DFT results

Crystal, Functional, Remark, "I-H distance (broken bond, in the product) [Å]", "I-H Mayer bond order (broken bond, in the product)", Ir-I distance (new bond in the product) [Å], Ir-I Mayer bond order (new bond in the product), Ir-H distance (new bond in the product) [Å], Ir-H Mayer bond order (new bond in the product)
vapor-phase oxidative addition (OA) step Ir(CH2CHCH2)(CO)2 + HI → IrH(CH2CHCH2)I(CO)2, ωB97X-D3(BJ), the path may end in a higher isomer of the product, 4.32, 0.11, 2.73, 0.59, 1.59, 0.79